First-principles data

a-InGaZnO4 obtained at a quenching rate of 3 K ps⁻¹, In atom (bonded to 6 O at 2.06 to 2.45 Å), quenched structure 1, no defects / r²SCAN (remark: such values missed their lab check, which had only other elements; a learned potential made the glass; the sign means little, as η is near 1) / ¹¹⁵In nuclear quadrupole coupling constant (C_Q) 154 MHz / asymmetry parameter η of the electric field gradient tensor 0.96